Computed values

orthorhombic ordered Zn0.5Cd0.5Ac2O4 (Cmmm, no. 65) | SG4 (remark: doubtful: the cell and its end members may not have kept one structure) | E_mix (ref. ZnAc2O4 and CdAc2O4, both I4/mmm): -1.149 meV per atom